Simulation summary

According to PBE, InAl2N3 (space group Cm) has a lattice constant a of 12.06 Å, a lattice constant b of 3.254 Å, a lattice constant c of 7.745 Å, a density of 4.759 g/cm³, a mean distance to the nearest neighbour of 1.944 Å and a β of the conventional cell of 104.5 °. At the PBEsol level, Pd4Ni3 (space group R-3m) (FM ordering) shows a lattice constant a of 2.665 Å, a lattice constant c of 44.32 Å, a density of 11.00 g/cm³ and a mean distance to the nearest neighbour of 2.529 Å. At the PBE level, CrNbC2 (space group R-3m) shows a lattice constant a of 3.102 Å, a lattice constant c of 14.47 Å, a density of 6.979 g/cm³ and a mean distance to the nearest neighbour of 2.135 Å. At the PBE level, TaTiPd2Si4 (space group Pm) shows a lattice constant a of 4.811 Å, a lattice constant b of 3.632 Å, a lattice constant c of 7.027 Å, a density of 7.495 g/cm³, a mean distance to the nearest neighbour of 2.502 Å and a β of the conventional cell of 91.49 °. According to PBE, NaInGeS4 (space group P6_3) (at p = 2 GPa) has a lattice constant a of 6.298 Å, a lattice constant c of 11.45 Å, a density of 2.861 g/cm³, a mean distance to the nearest neighbour of 2.369 Å, a shortest distance from S to its first shell of neighbours of 2.179 Å and a longest distance from S to its first shell of neighbours of 2.445 Å. According to rVV10, Ge4SSeTe2 (space group Pm) has a lattice constant a of 4.594 Å, a lattice constant b of 4.063 Å, a lattice constant c of 11.61 Å, a density of 5.033 g/cm³, a mean distance to the nearest neighbour of 2.611 Å and a β of the conventional cell of 90.87 °. At the r2SCAN+rVV10 level, SnGe7Se8 (space group Cm) (under biaxial strain of +1.6% in the (001) plane) shows a lattice constant a of 9.204 Å, a lattice constant b of 7.814 Å, a lattice constant c of 11.03 Å, a density of 5.272 g/cm³, a mean distance to the nearest neighbour of 2.564 Å and a shortest distance from Se to its first shell of neighbours of 2.540 Å. According to PBE, TiNiSi4 (space group F222) has a lattice constant a of 4.689 Å, a lattice constant b of 7.954 Å, a lattice constant c of 8.624 Å, a density of 4.521 g/cm³ and a mean distance to the nearest neighbour of 2.539 Å. According to r2SCAN, AgInI2 (space group I4/mcm) (-1% biaxial strain in the (110) plane) has a lattice constant a of 8.406 Å, a lattice constant c of 7.595 Å, a density of 5.899 g/cm³, a mean distance to the nearest neighbour of 3.054 Å, a shortest distance from In to its first shell of neighbours of 3.600 Å and a longest distance from In to its first shell of neighbours of 4.203 Å. At the PBE level, MnZnSeTe (space group P3m1) (remark: not the ground state) shows a lattice constant a of 3.959 Å, a lattice constant c of 6.451 Å, a density of 6.200 g/cm³ and a mean distance to the nearest neighbour of 2.758 Å. At the PBE level, Au3Cd (space group Pm-3m) shows a lattice constant a of 4.210 Å, a density of 15.65 g/cm³, a mean distance to the nearest neighbour of 2.977 Å, a shortest distance from Cd to its first shell of neighbours of 2.977 Å and a longest distance from Cd to its first shell of neighbours of 2.977 Å. According to rev-vdW-DF2, MoReTe4 (space group P-6m2) has a lattice constant a of 3.587 Å, a lattice constant c of 13.72 Å, a density of 8.606 g/cm³, a mean distance to the nearest neighbour of 2.719 Å, a shortest distance from Te to its first shell of neighbours of 2.696 Å and a longest distance from Te to its first shell of neighbours of 2.742 Å. At the rev-vdW-DF2 level, Mo4SSeTe6 (space group P3m1) (+2.25% axial strain in the [11-20] direction) shows a lattice constant a of 3.465 Å, a lattice constant c of 27.30 Å, a density of 7.279 g/cm³, a mean distance to the nearest neighbour of 2.647 Å, a shortest distance from Se to its first shell of neighbours of 2.562 Å and a longest distance from Se to its first shell of neighbours of 2.580 Å. According to PBE, CoNiO2 (space group P2/m) has a lattice constant a of 3.032 Å, a lattice constant b of 2.895 Å, a lattice constant c of 4.254 Å, a density of 6.655 g/cm³, a mean distance to the nearest neighbour of 2.096 Å and a β of the conventional cell of 90.13 °. According to PBE, InGaP2 (space group R3m) (under biaxial strain of -2% in the (0001) plane) has a lattice constant a of 3.971 Å, a lattice constant c of 40.26 Å, a density of 4.465 g/cm³, a mean distance to the nearest neighbour of 2.431 Å, a shortest distance from In to its first shell of neighbours of 2.501 Å and a longest distance from In to its first shell of neighbours of 2.571 Å. At the PBEsol level, GeSi2N4 (space group Pm) (at p = 4.5 GPa) shows a lattice constant a of 7.701 Å, a lattice constant b of 2.950 Å, a lattice constant c of 7.715 Å, a density of 4.034 g/cm³, a mean distance to the nearest neighbour of 1.744 Å and a shortest distance from Si to its first shell of neighbours of 1.713 Å.